With rev-vdW-DF2, we obtain for gaseous Al(C8H13O3)3 (C8H13O3 has SMILES CC([O-])=CC(=O)OC(C)(C)C) (from the crystal with space group P21/c, 4 formula units per primitive cell) a dipole moment of 3.36 D and a mean Al-O bond length of 1.895 Å.
Calculations on gaseous MoFCl4 (name: tetrachlorofluoromolybdenum) with ωB97M-V without VV10//ωB97X-D3(BJ) yield a dipole moment of 0.50 D.